Simulation summary

Formula; Symmetry; System; Method; Remark; Surface energy [J/m²]
SrYSe2F(100) surface; P4/nmm; 8.1 Å film; PET-OMat-S (machine-learned potential); -; 0.56
Mg2Sc6N (magnesium scandium nitride); Fm-3m; (111) slab, 10.4 Å film; GGA-PBEsol; -; 1.26
Ti2GaGe3 (titanium gallium germanide); Amm2; (110) slab, 7.7 Å film; LDA; doubtful: it includes the strain energy of another functional's geometry; 1.62
Y2SSe2(010) surface; Immm; 11.2 Å film; WC; doubtful: it includes the strain energy of another functional's geometry; 0.44